DFT results

At the HSE06 level, Tl2BaSnTe4 [I-42m] shows a calculated band gap of 0.84 eV.
At the DD-r²SCANH with spin-orbit coupling level, Ge2ON2 [Cmc21] shows a calculated band gap of 5.59 eV.
At the HSE06 level, the thallium copper palladium selenide TlCuPdSe5 [P21/m] shows a calculated band gap of 1.37 eV.
At the HSE06 level, the indium aluminum antimonide InAlSb2 [P-4m2] shows a calculated band gap of 1.26 eV.
According to HSE06, Na4TiO4 [Cmcm] has a calculated band gap of 4.92 eV.
According to HSE06, Cs2MgI2Br2 [I4/mmm] has a calculated band gap of 4.20 eV.
According to HSE06, KCaH3 [Pnma] has a calculated band gap of 4.54 eV.
At the HSE06 level, RuAsSe [P21/c] shows a calculated band gap of 1.24 eV.